Task: estimate the BEEF-vdW result for the (11-20) surface of GaAl2N2P (space group P3m1) (10.0 Å film).
Answer: electron affinity (EA) 4.41 eV